DFT results

| Compound | Space group | Method | Result | experiment |
|---|---|---|---|---|
| ScNaSiO4 | No. 62 | DFT (r2SCAN) | effective hole mass parallel to b 1.5 mₑ; hole effective mass along [001] 5.5 mₑ; hole effective mass along [100] 42 mₑ | - |
| C11H16Cl2N2O2Zn | P-1 | r2SCAN+rVV10 | m_h* at 4° from [110] 3.0 mₑ; effective mass of holes at 4° to the ab-plane normal 9.8 mₑ | - |
| Os2CoF12 | No. 2 | r2SCAN+U+rVV10 | hole effective mass m_h* at 7° from [100] 7.3 mₑ; hole effective mass at 19° from the normal to the ac plane 28 mₑ | - |
| RhSCl | P3m1 | r2SCAN+rVV10 | ab-plane hole mass 1.5 mₑ; hole effective mass along [001] 3.0 mₑ | - |
| AuBiTe2 | No. 166 | r2SCAN+rVV10 | ab-plane hole mass 0.87 mₑ; hole effective mass along [001] 0.45 mₑ | - |
| NpY2Cs3S6 | No. 12 | r2SCAN+rVV10 | hole effective mass along [100] 5.8 mₑ; effective hole mass parallel to b 8.7 mₑ | - |
| PdTl2F4 | No. 12 | DFT (r2SCAN) | m_h* at 10° from [101] 1.1 mₑ; effective hole mass parallel to b 1.5 mₑ; m_h* at 30° from [10−1] 2.6 mₑ | - |
| CdK2Rb2Sb2 | No. 166 | r2SCAN+rVV10 | ab-plane hole mass 2.4 mₑ; hole effective mass along [001] 6.5 mₑ | - |
| MnZn2K3F9 | No. 123 | r2SCAN+U | ab-plane hole mass 3.6 mₑ | - |
| Y2BaF8 | No. 121 | DFT (r2SCAN) | ab-plane hole mass 45 mₑ | - |
| C9H7ClF3NO4S | No. 2 | r2SCAN+rVV10 | hole effective mass along [100] 3.5 mₑ; hole effective mass m_h* at 8° from [010] 47 mₑ | - |
| Hf2Ba3S7 | No. 65 | r2SCAN+rVV10 | hole effective mass along [100] 0.93 mₑ; effective hole mass parallel to b 1.4 mₑ; hole effective mass along [001] 42 mₑ | - |
| Ba2Np3Se8 | C2/m | r2SCAN+rVV10 | effective hole mass parallel to b 8.1 mₑ; hole effective mass at 16° from the normal to the bc plane 12 mₑ; hole effective mass m_h* at 16° from [001] 34 mₑ | - |
| ZnO | No. 156 | DFT (r2SCAN) | ab-plane hole mass 1.7 mₑ; hole effective mass along [001] 3.1 mₑ | ZnO (wurtzite, P63mc): hole mass 0.59 m_e (in the basal plane, A valence band), hole mass 0.59 m_e (along c, 300 K) |
| ordered Na0.5Li0.5AgI2 | No. 82 | r2SCAN+rVV10 | ab-plane hole mass 1.8 mₑ; hole effective mass along [001] 1.4 mₑ | - |
| Zn2SiSe4 | No. 121 | DFT (r2SCAN) | ab-plane hole mass 1.2 mₑ; hole effective mass along [001] 0.64 mₑ | - |